Q: What does HSE06 hybrid DFT give for tetragonal CuGa3As2Te2 (space group P-4m2)?
A: The formation energy from the elements is -0.4 eV atom⁻¹.

Q: What does r²SCAN+rVV10 give for Bi2VO5 (space group Ama2)?
A: The formation energy from the elements is -1.8 eV atom⁻¹.

Task: estimate the r2SCAN meta-GGA result for triclinic MgV4O10 (space group P-1).
Answer: formation energy from the elements -2.6 eV atom⁻¹

Q: What does r2SCAN meta-GGA give for tetragonal BaSnSb2 (space group P4/nmm)?
A: The formation energy from the elements is -0.5 eV atom⁻¹.